Simulation summary

When SrCa2Cu9 (space group R-3m) (-2% biaxial strain in the (0001) plane) is calculated with r2SCAN, the strain normal to the (0001) plane is 1.838 %.
When Hg3 S2 Se1 (space group P6₃mc) (under biaxial strain of +3% in the (0001) plane) is calculated with r2SCAN, the strain normal to the (0001) plane is -2.624 %.
We ran PBEsol on InGa2Al3N6 (space group P3m1) (-1.5% biaxial strain in the (0001) plane) and found that its strain normal to the (0001) plane is 0.816 %.
When AlB2-type VB₂ (space group P6/mmm) (under biaxial strain of -1.6% in the (0001) plane) is calculated with r2SCAN, the strain normal to the (0001) plane is 0.779 %.
When Mo3VS8 (space group P-6m2) (+0.75% biaxial strain in the (0001) plane) is calculated with rev-vdW-DF2, the strain normal to the (0001) plane is -0.321 %.
When C3 Ti2 V2 (space group R3m) (under biaxial strain of -1% in the (0001) plane) is calculated with r2SCAN, the strain normal to the (0001) plane is 0.569 %.
When Al1 As2 In2 Sb1 (space group P-3m1) (under biaxial strain of -0.5% in the (0001) plane) is calculated with r2SCAN, the strain normal to the (0001) plane is 0.486 %.
When Br2 La2 Sn1 (space group R-3m) (under biaxial strain of -1% in the (0001) plane) is calculated with HSE06+D3, the strain normal to the (0001) plane is 0.917 %.
We ran r2SCAN on Co2 Ir1 Si5 Ti1 (space group P3m1) (under biaxial strain of -0.5% in the (0001) plane) and found that its strain normal to the (0001) plane is 0.556 %.
When As6 In7 N1 (space group R3m) (under biaxial strain of -0.8% in the (0001) plane) is calculated with r2SCAN, the strain normal to the (0001) plane is 0.477 %.
When Co1 Pt2 Si3 Ti3 (space group P3m1) (under biaxial strain of +1% in the (0001) plane) is calculated with r2SCAN, the strain normal to the (0001) plane is -0.977 %.
When Pd2 Zn3 (space group P-3m1) (under biaxial strain of +2% in the (0001) plane) is calculated with r2SCAN, the strain normal to the (0001) plane is -1.319 %.
When Cu1 Ga4 Mn1 Se8 (space group R3m) (under biaxial strain of +1.5% in the (0001) plane) is calculated with PBEsol, the strain normal to the (0001) plane is -1.003 %.
We ran rev-vdW-DF2 on ordered MoS₀.₅Te₁.₅ (space group P3m1) (under biaxial strain of +2% in the (0001) plane) and found that its strain normal to the (0001) plane is -0.966 %.
When Br1 F2 Na1 (space group R-3m) (under biaxial strain of -1.2% in the (0001) plane) is calculated with HSE06, the strain normal to the (0001) plane is 0.663 %.
We ran r2SCAN on Cr2 Mo1 N4 V1 (space group P-6m2) (under biaxial strain of -1.5% in the (0001) plane) and found that its strain normal to the (0001) plane is 0.724 %.
We ran PBEsol on Rh2 Ru1 Sn3 U3 (space group P-6) (under biaxial strain of +0.5% in the (0001) plane) and found that its strain normal to the (0001) plane is -0.576 %.
We ran PBEsol on AlBN2 (space group P3m1) (+1.5% biaxial strain in the (0001) plane) and found that its strain normal to the (0001) plane is -0.548 %.
We ran r2SCAN on La4 O12 Ti3 (space group R-3) (under biaxial strain of +1.6% in the (0001) plane) and found that its strain normal to the (0001) plane is -1.210 %.
When Ce1 Pt2 Zn3 (space group P6/mmm) (under biaxial strain of -3% in the (0001) plane) is calculated with PBEsol, the strain normal to the (0001) plane is 2.924 %.
We ran HSE06 on Ba1 Ir1 O6 Pt1 (space group P312) (under biaxial strain of -0.5% in the (0001) plane) and found that its strain normal to the (0001) plane is 0.558 %.
When Pt1 S6 Se2 Zr3 (space group P3m1) (under biaxial strain of -3% in the (0001) plane) is calculated with HSE06+D3, the strain normal to the (0001) plane is 1.771 %.
We ran PBEsol on Co1 Cu1 In2 Ni2 (space group P3m1) (under biaxial strain of -3% in the (0001) plane) and found that its strain normal to the (0001) plane is 2.481 %.
We ran HSE06+D3 on La2Te2S (space group R-3m) (+1.5% biaxial strain in the (0001) plane) and found that its strain normal to the (0001) plane is -1.108 %.